Simulation summary

θ-Al2O3 (space group #12), point defect Si_Al, charge 0, spin 1/2, on the Al site with 4 O at a mean 1.77 Å, about C1 symmetry, nucleus: O with 1 Si at 1.75 Å and 3 Al at 1.99 to 2.07 Å, 1.75 Å from the atom with the most spin by HSE06 hybrid DFT (remark: this charge is never the stable one) → atomic p spin population ρp (PAW sphere) 0.042 electrons
the first intermediate in the aqueous cleavage of the Si-N bond of Si(OSiH3)(NH2)2-NHSiH3 (a cluster model of silicon oxynitride) by H3PO4 with H3O⁺, 3 further explicit waters, etchant at 1 mol/L, its parts already together, associative path; at this point: adduct by ωB97M-V/SMD//B3LYP-D4 → Wiberg bond index (WBI) for the Si-N bond to the departing group 0.78, IAO charge on the central Si atom 1.80 e, IAO charge on the leaving N -1.17 e
K adatom on free-standing 1L 1H-MoSe2 with a MoSe6 nanopore (one Mo and all six Se bonded to it absent), initial adsorption site, periodic layer of 74 atoms per supercell by HSE06+rVV10 on r2SCAN+rVV10 geometries → HOMO energy relative to the vacuum level on the atom's side -5.40 eV, bottom empty electronic level, measured from the vacuum level on the side where the atom sits -4.93 eV
amorphous 3:2:1 indium-gallium-zinc oxide, O atom (neighbours Ga at 1.90 Å (which has 4 O), Ga at 1.99 Å (4 O), In at 2.26 Å (6 O), In at 2.41 Å (6 O)), pristine, quenched model 3, 1 eV broadening, energies calibrated against the measured ZnO peak by LAK with a full core hole on r2SCAN geometries (remark: such values missed their lab check; a learned potential made the glass) → O K-edge onset energy (σ = 0.25 Mb) 532.40 eV, normalized first moment of the O K-edge XAS spectrum over 528–548 eV 538.02 eV, E_peak (O K-edge XAS, peak 1 of 2) 534.2 eV, O K-edge NEXAFS peak energy (2nd peak out of 2) 536.6 eV
S on O's site near the interface of amorphous HfO2 on monolayer MoS2, 0.9 Å into the amorphous HfO2 from interface 2, at a site bonded to 3 Hf by HSE06+D3(BJ) (remark: one site in one model; a nearby site is lower; a lower state of another sort isn't counted; includes a wider rearrangement of the stack; not converged with the cell's size; an unsure charge correction; this method missed its lab check) → defect level (+6/+2) above the valence band edge of monolayer MoS2 1.48 eV, (+6/+2) charge transition level relative to the monolayer MoS2 CBM, measured downward 0.64 eV, E(+6/+2) − EV, with EV of amorphous HfO2 2.39 eV, E_CBM(a-HfO2) − ε(+6/+2) 3.17 eV
bare Mo(110) surface, band of the antisymmetric C-H stretch of CH3 bonded to C (one mode per cell) at the reacting site before the step Et* → CH2=CH2* + H* (earlier: Et is adsorbed alone), 1.1 nm² surface cell by DFT (PBEsol) (remark: not checked against measurements) → IIR per cell (E ⊥ surface) 0.0 km/mol
otherwise clean InN(10-10), reaction NH2* → NH* + H* (decomposition of an adsorbed fragment; the group's H moves to a surface N atom that is three or more bonds from its site, and its N atom bonds to a surface In atom that is two bonds from its site) at two bonded surface atoms (In-NH2 and N-H), 1.61 nm² cell by r2SCAN+rVV10 (remark: the surface rearranged as it relaxed) → transition-state interatomic distance of the H–N bond made in the reaction 1.32 Å, transition-state interatomic distance of the N–In bond made in the reaction 2.17 Å, transition-state interatomic distance of the N–H bond broken in the reaction 1.39 Å, νi(TS), lower bound 1586 1/cm
Al(C2H5)Cl on Al/Ru-terminated RuAl(110) by rev-vdW-DF2 → r(Al–Cl) within the adsorbate 2.26 Å
Si diffusion along the Σ3 (110) twist grain boundary in bcc W by DFT (PBEsol) (remark: the same calculation in r2SCAN missed its lab check) → relative energy of substitutional Si, referenced to the most stable Si state there 0.00 eV, relative energy of the substitutional Si–vacancy pair on W sites, referenced to the most stable Si state there 2.60 eV
a free-standing (100) film of 6 cation layers cut from polar orthorhombic (Pca21) Hf0.5Zr0.5O2, polar axis c, Hf and Zr in alternate planes, 1×2 cell, bare, doped with 1 Mg for Hf and 1 O vacancy per 51 Å² cell, dopants in the second cation layer at the face with the lower vacuum level before doping by r2SCAN on r2SCAN+rVV10 geometries (remark: not checked against measurements) → E_sol(Mg), rock-salt MgO consumed, monoclinic HfO2 released 0.888 eV per Mg, change in the vacuum-level step ΔE_vac due to doping (high-E_vac minus low-E_vac surface, labeled before doping) -0.26 eV
process CH3C(O)OOH + SiH2(NH2)(SiH3) → CH3COOH + SiH2(NH2)(OSiH3) in the aqueous phase, solutes in molecular (undissociated) form, 1 M in pure water, implicit solvation only by r2SCAN-D4/SMD//B3LYP-D4 (remark: checked against only a few measurements) → G(products) − G(reactants) at 25 °C -515.2 kJ mol⁻¹
2H-MoS2 (P63/mmc) with Sb on 2.08% of the S sites (7.7×10²⁰ cm⁻³), bulk layered crystal, periodic array of neutral dopants, at the undoped r2SCAN+rVV10 lattice by r2SCAN on r2SCAN+rVV10 geometries (remark: the same calculation in HSE06 missed its lab check) → SOC-induced change in optical effective mass (undoped host, rigid bands, same hole concentration) 0.0 %